{"formula": "isolated neutral Ga–Bi atom pair", "case": "lowest-energy state found, zero impact parameter, as a function of c.m. collision energy", "xc": "scalar-relativistic MP2", "remark": "not checked against measurements; lacks spin-orbit coupling, which matters here", "distance of closest approach (at 1 eV) [Å]": 1.984, "distance of closest approach (at 3 eV) [Å]": 1.863, "distance of closest approach (at 10 eV) [Å]": 1.658, "distance of closest approach (at 30 eV) [Å]": 1.427, "distance of closest approach (at 100 eV) [Å]": 1.162}